Simulation summary

bare W(110) surface, Si atom (in SiH; bonded to H, and to 4 W of the surface) of reacted SiH2Cl2 (split into SiH2 (on W) and 2 × Cl (on W)), coverage 0.88 per nm² by PBEsol ΔSCF on r2SCAN+rVV10 geometries (remark: not checked against measurements; other products may be lower) -> core-level Si 2p3/2 binding-energy shift (relative to Si bonded to 2 H and 2 Cl in gaseous SiH2Cl2, after adding the adsorbate-free surface's work function) -4.31 eV
pristine TiN (100) facet, Si atom (in C3H7Cl2Si; bonded to C and 2 Cl, and to Ti of the surface) of reacted Si(nPr)Cl3 (split into C3H7Cl2Si (on Ti) and Cl (on Ti)), coverage 0.86 per nm² by RPBE ΔSCF on r2SCAN+rVV10 geometries (remark: not checked against measurements; other products may be lower) -> core-level Si 2p3/2 binding-energy shift (relative to Si bonded to C and 3 Cl in gaseous Si(nPr)Cl3, after adding the adsorbate-free surface's work function) -4.99 eV
amorphous Al$_{2}$O$_{3}$ bearing 7.2 OH groups per square nanometer, Si atom (bonded to H and 3 N) of intact adsorbed SiH(NMe2)3, coverage 0.90 per nm² by r2SCAN ΔSCF on r2SCAN+rVV10 geometries (remark: not checked against measurements; one small patch, and a learned potential made the glass; the surface is metastable, as it has a lower form) -> core-level Si 2p3/2 binding-energy shift (relative to Si bonded to H and 3 N in gaseous SiH(NMe2)3) 0.89 eV, initial-state part of the Si 2p3/2 shift (relative to Si bonded to H and 3 N in gaseous SiH(NMe2)3) 1.76 eV, final-state (screening) part of the Si 2p3/2 shift (relative to Si bonded to H and 3 N in gaseous SiH(NMe2)3) -0.87 eV
Ru(0001)-(2×2) with 0.25 ML of O in hcp sites, Si atom (bonded to 2 H and 2 Cl) of intact adsorbed SiH2Cl2, coverage 0.99 per nm² by PBEsol ΔSCF on r2SCAN+rVV10 geometries (remark: not checked against measurements; at best metastable, as a reacted form is lower) -> core-level Si 2p3/2 binding-energy shift (relative to Si bonded to 2 H and 2 Cl in gaseous SiH2Cl2, after adding the adsorbate-free surface's work function) -1.66 eV
OH-terminated anatase TiO$_{2}$(001) (4.7 terminal OH nm⁻²), Si atom (in C3H9Si; bonded to 3 C, and to O of the surface) of the adsorbed product of the step O-H* + SiMe3(NMe2) → O-SiMe3* + HNMe2, coverage 0.78 per nm² by PBEsol ΔSCF on r2SCAN+rVV10 geometries (remark: not checked against measurements; the real surface's full reconstruction is left out; the product may have lower forms) -> core-level Si 2p3/2 binding-energy shift (relative to Si bonded to N and 3 C in gaseous SiMe3(NMe2)) 0.05 eV
bare NiAl(110), Si atom (in H7NSi3; bonded to 3 H and N) of reacted trisilylamine (split into H7NSi3 (on Al and Ni) and 2 × H (on Ni)), coverage 1.08 per nm² by r2SCAN ΔSCF on r2SCAN+rVV10 geometries (remark: not checked against measurements; other products may be lower) -> core-level Si 2p3/2 binding-energy shift (relative to Si bonded to 3 H and N in gaseous SiH3(NSi2H6), after adding the adsorbate-free surface's work function) -1.30 eV, initial-state part of the Si 2p3/2 shift (relative to Si bonded to 3 H and N in gaseous SiH3(NSi2H6), after adding the adsorbate-free surface's work function) 0.77 eV, final-state (screening) part of the Si 2p3/2 shift (relative to Si bonded to 3 H and N in gaseous SiH3(NSi2H6), after adding the adsorbate-free surface's work function) -2.07 eV
amorphous SiO$_{2}$ bearing 4.1 OH groups per square nanometer, Si atom (in ClSi; bonded to Cl, and to 3 O of the surface) of the adsorbed product of the step O-H* + (O)2SiCl2* → (O)3SiCl* + HCl (earlier: SiCl4 binds at O-H and loses Cl as HCl, then the grafted group loses Cl as HCl to another O-H), coverage 0.69 per nm² by PBEsol ΔSCF on r2SCAN+rVV10 geometries (remark: not checked against measurements; one small patch, and a learned potential made the glass; the surface is metastable, as it has a lower form; the product may have lower forms) -> core-level Si 2p3/2 binding-energy shift (relative to Si bonded to 4 Cl in gaseous SiCl4) -1.06 eV
β-Si3N4(0001) with 6.0 NH2 and 6.0 NH per nm², Si atom (in C8H11O2Si; bonded to 2 O and C, and to N of the surface) of the adsorbed product of the step N-H* + SiPh(OMe)3 → N-SiPh(OMe)2* + MeOH, coverage 0.67 per nm² by HSE06 ΔSCF on r2SCAN+rVV10 geometries (remark: not checked against measurements; the product may have lower forms) -> core-level Si 2p3/2 binding-energy shift (relative to Si bonded to 3 O and C in gaseous SiPh(OMe)3) -1.46 eV
adsorbate-free Si(100) with buckled Si-Si dimers in a p(2×2) arrangement, Si atom (bonded to H and 3 N) of intact adsorbed SiH(NMe2)3, coverage 0.85 per nm² by PBEsol ΔSCF on r2SCAN+rVV10 geometries (remark: not checked against measurements; at best metastable, as a reacted form is lower) -> core-level Si 2p3/2 binding-energy shift (relative to Si bonded to H and 3 N in gaseous SiH(NMe2)3) 1.70 eV
bare (010) surface of NiSi (space group Pnma, b < a and b < c), Si atom (in SiH2; bonded to 2 H, and to 2 Ni of the surface; one of 2 alike) of reacted Si2H6 (split into H4Si2 (on Ni) and 2 × H (on Si)), coverage 0.89 per nm² by r2SCAN ΔSCF on r2SCAN+rVV10 geometries (remark: not checked against measurements; the thin slab distorts; the surface is metastable, as it has a lower form; other products may be lower) -> core-level Si 2p3/2 binding-energy shift (relative to Si bonded to 3 H and Si in gaseous Si2H6, after adding the adsorbate-free surface's work function) -2.70 eV, initial-state part of the Si 2p3/2 shift (relative to Si bonded to 3 H and Si in gaseous Si2H6, after adding the adsorbate-free surface's work function) 0.57 eV, final-state (screening) part of the Si 2p3/2 shift (relative to Si bonded to 3 H and Si in gaseous Si2H6, after adding the adsorbate-free surface's work function) -3.27 eV
bare CoSi2(111), ending in a Si-Co-Si trilayer, Si atom (bonded to O and 3 C) of intact adsorbed SiMe3(OMe), coverage 0.91 per nm² by PBEsol ΔSCF on r2SCAN+rVV10 geometries (remark: not checked against measurements; the hole is probably overscreened in this small cell) -> core-level Si 2p3/2 binding-energy shift (relative to Si bonded to O and 3 C in gaseous SiMe3(OMe), after adding the adsorbate-free surface's work function) 0.41 eV
pristine RuAl (110) facet, Si atom (in SiH; bonded to H, and to 2 Ru of the surface) of reacted SiH3Cl (split into SiH (on Ru), 2 × H (on Ru) and Cl (on Al and Ru)), coverage 1.00 per nm² by PBEsol ΔSCF on r2SCAN+rVV10 geometries (remark: not checked against measurements; other products may be lower) -> core-level Si 2p3/2 binding-energy shift (relative to Si bonded to 3 H and Cl in gaseous SiH3Cl, after adding the adsorbate-free surface's work function) -3.86 eV
hydroxylated (-111) surface of monoclinic HfO$_{2}$ with 2.3 terminal and 2.3 bridging OH groups per nm², Si atom (in C8H11O2Si; bonded to 2 O and C, and to 2 O of the surface) of the adsorbed product of the step O-H* + SiPh(OMe)3 → O-SiPh(OMe)2* + MeOH, coverage 0.76 per nm² by r2SCAN ΔSCF on r2SCAN+rVV10 geometries (remark: not checked against measurements; the product may have lower forms) -> core-level Si 2p3/2 binding-energy shift (relative to Si bonded to 3 O and C in gaseous SiPh(OMe)3) -0.38 eV, initial-state part of the Si 2p3/2 shift (relative to Si bonded to 3 O and C in gaseous SiPh(OMe)3) 1.00 eV, final-state (screening) part of the Si 2p3/2 shift (relative to Si bonded to 3 O and C in gaseous SiPh(OMe)3) -1.38 eV
bare Mo(110) surface, Si atom (in F3Si; bonded to 3 F, and to Mo of the surface) of reacted SiF4 (split into F3Si (on Mo) and F (on Mo)), coverage 0.89 per nm² by PBEsol ΔSCF on r2SCAN+rVV10 geometries (remark: not checked against measurements; other products may be lower) -> core-level Si 2p3/2 binding-energy shift (relative to Si bonded to 4 F in gaseous SiF4, after adding the adsorbate-free surface's work function) -5.13 eV
(111) surface of iridium with 25% of its fcc hollows occupied by oxygen in a 2×2 superstructure, Si atom (bonded to 4 C) of intact adsorbed SiMe4, coverage 0.98 per nm² by r2SCAN ΔSCF on r2SCAN+rVV10 geometries (remark: not checked against measurements) -> core-level Si 2p3/2 binding-energy shift (relative to Si bonded to 4 C in gaseous SiMe4, after adding the adsorbate-free surface's work function) -0.38 eV, initial-state part of the Si 2p3/2 shift (relative to Si bonded to 4 C in gaseous SiMe4, after adding the adsorbate-free surface's work function) 1.22 eV, final-state (screening) part of the Si 2p3/2 shift (relative to Si bonded to 4 C in gaseous SiMe4, after adding the adsorbate-free surface's work function) -1.60 eV
pristine MgO (100) facet, Si atom (bonded to 2 H and 2 Cl, and to O of the surface) of intact adsorbed SiH2Cl2, coverage 0.71 per nm² by HSE06 ΔSCF on r2SCAN+rVV10 geometries (remark: not checked against measurements; a bond of the surface opens) -> core-level Si 2p3/2 binding-energy shift (relative to Si bonded to 2 H and 2 Cl in gaseous SiH2Cl2) -2.55 eV